First-principles data

Formula	Space group	System	Functional	Remark	Result
bcc Au	-	-	LDA	doubtful: it includes the strain energy of another functional's geometry	energy relative to the fcc structure 25.69 meV/atom
Ag2Al2S3Te	C2	-	PBEsol	-	static permittivity 9
Hg5ZnSe2Te4	P3m1	-	PET-OMAD-S (machine-learned potential)	-	volume 32 Å³/atom
HgSnSe	Cmme	(001) biaxial strain, ε = +2%	r2SCAN+rVV10	without LO-TO splitting	top optical phonon 154 cm-1
NiPtF6	R-3	(10-10) biaxial strain, ε = +1.5%	r2SCAN+rVV10	-	largest spin moment on one atom 1.734 μB; energy relative to the unstrained cell 1.703 meV/atom; mean in-plane stress, positive in tension 1.590 GPa
AlGaSe5	I-4	-	SCAN+rVV10	doubtful	mean electron mass 0.67 m_e
In3AlAs2Sb2	Cmm2	uniaxially strained by +1% along [010]	BEEF-vdW	doubtful: differences from other cells or methods may come from unequal k-meshes, smearings or other settings	lowest optical phonon at the zone centre (negative if imaginary) 40.98 cm⁻¹
CaPt2GaGe	I4mm	-	PBEsol	-	lowest optical phonon at the zone centre (negative if imaginary) 81.63 cm⁻¹